First-principles data

| crystal | system | functional | remark | Ea from the adsorbed state [eV] | ΔETS (relative to the separated reactants) [eV] | backward reaction barrier [eV] |
|---|---|---|---|---|---|---|
| hydroxylated α-cristobalite SiO2(101) surface with a single-silanol density of 4.9 OH/nm² | etch step (*O)3SiF + HCl(g) → (*O)2SiClF + *OH (HCl breaking the Si-O back bond), periodic surface cell, 1.63 nm² in area | ωB97M-V//r²SCAN+rVV10 with a CCSD(T) cluster correction | r2SCAN+rVV10 missed its lab check on barriers | 1.74 | 1.31 | 0.40 |
| mono-Cl-terminated Si(100)-(2×1) (one Cl bonded to each dimer atom) | etch step (*Si)2GeCl2 + HCl(g) → (*Si)GeCl3 + *SiH (HCl breaking the Ge-Si back bond; once the site has reacted with 1 Cl2; Ge in place of the reacting Si atom), periodic surface cell, 1.18 nm² in area | HSE06-D3(BJ)//r²SCAN+rVV10 with a CCSD(T) cluster correction | r2SCAN+rVV10 missed its lab check on barriers; a lower path may exist; includes the strain of a crowded layer | 2.02 | 1.79 | 2.45 |